## Rb2K2AgAuP2 (Pm)
HSE results
shortest distance from Ag to its first shell of neighbours: 2.444 Å
longest distance from Ag to its first shell of neighbours: 2.454 Å

## Zr5MoSi4 (P4/m)
r²SCAN results
formation energy: -0.88 eV per atom

## Hf3Co2Ir2Si5 (Pmm2)
MACE-MPA-0 (machine-learned potential) results
shear modulus (Hill average): 52.19 GPa
Young's modulus (Hill average): 141.9 GPa
Poisson's ratio (Hill average): 0.359
longitudinal speed of sound in a polycrystal: 4.902 km/s
transverse speed of sound in a polycrystal: 2.296 km/s
elastic Debye temperature: 302.5 K

## Hf2CN (P4/mmm)
HSE results
remark: doubtful: it includes the strain energy of another functional's geometry
energy relative to the Pmm2 order: -1.119 meV/atom

## α-carbon monoxide (P213)
r²SCAN+rVV10 results
formation energy: -0.35 eV per atom

## MgCoCuZn (Pmmm)
r²SCAN results
remark: doubtful: a missing or small moment may come from starting with too little spin, or none
density: 6.895 g/cm³
mean distance to the nearest neighbour: 2.566 Å
lattice constant a: 3.390 Å
lattice constant b: 3.854 Å
lattice constant c: 3.911 Å
mean distance from the Co site to its 12 nearest neighbours: 2.633 Å

## MnPdO4 (C2/m)
vdW-DF2 results
largest spin moment on one atom: 2.708 μB

## NiPtF6 (P312)
r²SCAN results
density: 6.625 g/cm³
mean distance to the nearest neighbour: 1.964 Å
lattice constant a: 4.813 Å
lattice constant c: 4.595 Å
mean distance from the Pt site to its 6 nearest neighbours: 1.961 Å
experiment: NiPtF6 (LiSbF6 type, R-3): density 6.35 g/cm³ (powder)

## BaSrCaPbSe4 (P1)
HSE results
volume: 30.8 Å³ per atom

## In4AlP3As2 (Imm2)
GGA-PBEsol results
hole mass (harmonic mean over directions): 0.325 m_e
shear modulus (Hill average): 32.12 GPa
Young's modulus (Hill average): 82.79 GPa
Poisson's ratio (Hill average): 0.289
Vickers hardness (empirical estimate): 4.850 GPa

## In4PbGe3Te4 (Pm), biaxially strained by +1.5% in the (001) plane
r²SCAN+D3(BJ) results
volume: 33.5 Å³ per atom

## Ag2ZnSnS2Te2 (Ama2)
BEEF-vdW results
density of states within about 0.4 eV of the Fermi level: 0.356 states/eV per atom

## Nb4Ag (Fmmm)
r²SCAN results
density: 8.957 g/cm³
mean distance to the nearest neighbour: 2.776 Å
lattice constant a: 3.365 Å
lattice constant b: 4.415 Å
lattice constant c: 23.93 Å
mean distance from the Ag site to its 14 nearest neighbours: 3.047 Å

## V2MoZrN4 (P-6m2)
LDA results
density of states within about 0.2 eV of the Fermi level: 0.613 states/eV per atom

## MgTiS3 (C2/c), at the lattice parameters of MgSiS3
GGA-PBEsol results
electron effective mass: 1.97 electron masses

## VMo8 (I4/mmm), biaxially strained by +0.8% in the (001) plane
PET-OMat-S (machine-learned potential) results
volume: 15.7 Å³ per atom